When Zr_C in β-CSi (charge +2, Zr relaxed off the site, like an interstitial beside a vacancy, no free-carrier scattering) is calculated with PBEsol (partly with r2SCAN force constants) + T-matrix and Boltzmann transport (remark: the same calculation in r2SCAN missed its lab check on dopants that give free carriers; the defect's scattering is probably a little low; may not be converged in the phonon mesh; from a small supercell, whose images affect the defect strongly), the threshold defect concentration (lowering the lattice thermal conductivity at 300 K by 10%) is 1.2e+18 cm⁻³ and the threshold defect concentration (lowering the lattice thermal conductivity at 300 K by 50%) is 2.4e+19 cm⁻³.

When interstitial H in diamond cubic Si (Fd-3m) (charge -1, no free-carrier scattering) is calculated with r2SCAN + T-matrix and Boltzmann transport (remark: this method missed its lab check on dopants that give free carriers), the threshold defect concentration (lowering the lattice thermal conductivity at 300 K by 10%) is 2.6e+19 cm⁻³ and the threshold defect concentration (lowering the lattice thermal conductivity at 300 K by 50%) is 5.9e+20 cm⁻³.